Simulation summary

According to r2SCAN meta-GGA, ThCr2Si2-type RbCo2Se2 has an average volume per atom of 22.0 A^3/atom.

According to r2SCAN meta-GGA, Zr8ON7 [Fm-3m] has an average volume per atom of 12.1 A^3/atom.

At the r2SCAN meta-GGA level, MnTi2O4 [Pnnm] shows an average volume per atom of 11.2 A^3/atom.

According to r2SCAN+U, CrMoF6 [R-3] has an average volume per atom of 12.9 A^3/atom.

At the DFT (PBEsol) level, Zr2ReCN [P4/nmm] shows an average volume per atom of 12.7 A^3/atom.

At the r2SCAN+rVV10 level, LiNbRhIn [F-43m] shows an average volume per atom of 15.6 A^3/atom.

According to r2SCAN+rVV10, NaAlSn4Ge [P1] has an average volume per atom of 29.5 A^3/atom.

According to r2SCAN meta-GGA, Cu8AlGe [P21] has an average volume per atom of 12.2 A^3/atom.